Computed values

Calculations on AgScO2 in P63/mmc, #194 (16 GPa) with GGA-PBEsol (remark: without LO-TO splitting) yield a highest-frequency Γ mode without LO–TO splitting of 756 cm^-1. With GGA-PBEsol, we obtain for Ag2Sc3Mg in P4/mmm, #123 (with the lattice vectors of MgSc3Pd2) (remark: without LO-TO splitting) a highest-frequency Γ mode without LO–TO splitting of 292 cm^-1. Calculations on Zn2HgSeTe2 in Imm2, #44 with Stillinger-Weber (force field) (remark: without LO-TO splitting) yield a highest-frequency Γ mode without LO–TO splitting of 301 cm^-1. With GGA-PBEsol, we obtain for Zr3Cu4Ga2 in P-62m (remark: without LO-TO splitting) a highest-frequency Γ mode without LO–TO splitting of 250 cm^-1. With HSE, we obtain for NiAu4Li in P4/mmm (remark: without LO-TO splitting) a highest-frequency Γ mode without LO–TO splitting of 371 cm^-1. With PET-OMat-S (machine-learned potential), we obtain for Sn3Mo4Sc4Ge in I4mm, #107 (remark: without LO-TO splitting) a highest-frequency Γ mode without LO–TO splitting of 258 cm^-1. With GGA-PBEsol, we obtain for CuAuCaSr in Amm2, #38 (remark: without LO-TO splitting) a highest-frequency Γ mode without LO–TO splitting of 172 cm^-1. With r²SCAN, we obtain for Ca2LaTaO6 in R-3 (+1.6% biaxial strain in the (0001) plane, other dimensions held) (remark: without LO-TO splitting) a highest-frequency Γ mode without LO–TO splitting of 738 cm^-1. With r2SCAN+D3(BJ)-ATM, we obtain for AgGaSe2O8 in C2/m (-2% biaxial strain in the (001) plane) (remark: without LO-TO splitting) a highest-frequency Γ mode without LO–TO splitting of 968 cm^-1. With SOGGA, we obtain for hcp cadmium (remark: without LO-TO splitting) a highest-frequency Γ mode without LO–TO splitting of 104 cm^-1. Calculations on MgPtPd2 in P4/mmm (+1% biaxial strain in the (001) plane) with GGA-PBEsol (remark: without LO-TO splitting) yield a highest-frequency Γ mode without LO–TO splitting of 272 cm^-1. With GGA-PBEsol, we obtain for PdCo2Pt in P4mm, #99 (remark: without LO-TO splitting) a highest-frequency Γ mode without LO–TO splitting of 263 cm^-1.